brannerite-type ZnV2O6 [C2/m] by r2SCAN+U → net magnetic moment μ 0.00 μ_B/atom